Computed values

With RPBE ΔSCF on r2SCAN+rVV10 geometries, we obtain for a surface W atom (bonded to 10 W, and to Cl and Mo of the adsorbate; level with the adsorbate-free surface's top heavy atom; one of 2 alike) beside intact adsorbed MoCl5 on bare W(110) slab (coverage 0.88 per nm²) (remark: its lab check passed, but had no case like this; may be in another magnetic state; at best metastable, as a reacted form is lower) a W 4f7/2 core-electron binding energy (CEBE) from E_F on a scale anchored to one measured line of 31.12 eV and a W 4f7/2 relative binding energy (substrate line set to zero) of -0.27 eV.